## trigonal lithium metaniobate, Pt_Li
r²SCAN results
distance between Pt and its nearest neighbor O in the +5 charge state: 1.92 Å
Δr(Pt) from the lattice site, q = +5: 0.20 Å
distance between Pt and its nearest neighbor O in the +4 charge state: 1.97 Å
Δr(Pt) from the lattice site, q = +4: 0.19 Å
distance between Pt and its nearest neighbor O in the +3 charge state: 2.01 Å
Δr(Pt) from the lattice site, q = +3: 0.21 Å